When Al6N3AsP2 (P31m) is calculated with LDA, the V/N is 15 Å³ per atom.

We ran PET-OMAD-S+D3(BJ) (machine-learned potential) on Al2MgSiO6 (P-3m1) ((0001) in-plane biaxial strain of +3%) and found that its strain energy E_s is 23.58 meV per atom and its average in-plane normal stress (+ tensile, − compressive) is 12.03 GPa.

We ran PBE on B13C2 (R-3m) and found that its E_f is -0.1 eV per atom.

When LaAg4Ba (F-43m) is calculated with PET-MAD-S 1.6 (machine-learned potential), the polycrystalline shear modulus in the Voigt-Reuss-Hill approximation is 13.97 GPa, the isotropic Young's modulus in the Voigt–Reuss–Hill (VRH) scheme is 38.33 GPa, the elastic modulus C11 is 62.69 GPa, the elastic modulus C12 is 43.46 GPa and the elastic modulus C44 is 17.94 GPa.

We ran LDA on Co (Fm-3m) and found that its magnetization M is 1.5 μB per atom. As measured, it has a saturation moment per atom of 1.7 μB (fcc, approximate value).

When magnesium oxide (MgO) (Fm-3m) (+3% biaxial strain parallel to (001), zero out-of-plane strain) is calculated with GW (G₀W₀@PBE), the computed direct band gap is 6.481 eV. As measured, unstrained MgO (Fm-3m) has a band gap of 7.6 eV.

When cubic perovskite lead titanate is calculated with BLYP, the computed E_gap is 1.8 eV.

When ordered MgS0.25Se0.5Te0.25 (P3m1) is calculated with MACE-MPA-0 (machine-learned potential), the lowest zone-center optical phonon frequency (negative if imaginary) is 22.52 cm^-1.

When ordered YSc0.5In0.5N2 (R3m) is calculated with vdW-DF-C09, the hole eff. mass (directional harmonic avg.) is 0.424 mₑ.

When H4CaMgO4 (C2/m) is calculated with PBE+D3(BJ), the E_f is -1.9 eV per atom.

We ran r²SCAN on body-centered tetragonal indium and found that its mass density is 7.237 g cm⁻³. Experiment gives it a density of 7.3 g/cm³ (face-centred tetragonal, 293 K).

When GeHfO4 (Cmmm) is calculated with PBEsol, the computed E_gap is 1.4 eV.

We ran PBEsol on calcium selenate (CaSeO4) (F-43m) (remark: doubtful) and found that its hole eff. mass (directional harmonic avg.) is 1.811 mₑ.

We ran HSE06@PBE on ordered Mg0.25Cd0.25Zn0.5Te (Cm) (+1.5% biaxial strain parallel to (001), zero out-of-plane strain) and found that its computed E_gap is 1.9 eV.

When InScYN3 (Imm2) is calculated with WC, the computed E_gap is 1.1 eV.

We ran GFN1-xTB (tight binding) on PbSi5C4Ge2 (Pmm2) and found that its lowest zone-center optical phonon frequency (negative if imaginary) is 66.80 cm^-1.

When ordered Ge0.25Si0.75O2 (C2) (-3% [001] uniaxial strain) is calculated with PET-OMAD-S (machine-learned potential), the V/N is 14 Å³ per atom.

When ordered Sb0.5P0.5AsAl (Cm) is calculated with PBE (remark: without LO-TO splitting), the highest optical phonon frequency at Γ is 406 cm^-1.

We ran PBEsol on ReTiNb2 (P2/m) ((001) in-plane biaxial strain of -2.4%) and found that its lowest zone-center optical phonon frequency (negative if imaginary) is 151.5 cm^-1.

We ran PBEsol on PbMgS2 (Pmmn) (-2% [100] uniaxial strain) (remark: without LO-TO splitting) and found that its highest optical phonon frequency at Γ is 279 cm^-1.

We ran optB88-vdW on Zn6SSe3Te2 (P3m1) and found that its V/N is 25 Å³ per atom.

When aluminum diboride (AlB2) (P6/mmm) (lattice fixed to that of MgB2) is calculated with PBEsol, the DOS near E_F (about ±0.2 eV) is 0.143 states/eV per atom.

When GaAu6Sb (Pmm2) is calculated with PBE+D3(BJ) (remark: doubtful: it includes the strain energy of another functional's geometry), the E_f is 0.0 eV per atom.

When Ti2ZrNbO8 (Pmm2) is calculated with MACE-MPA-0 (machine-learned potential) (remark: without LO-TO splitting), the highest optical phonon frequency at Γ is 667 cm^-1.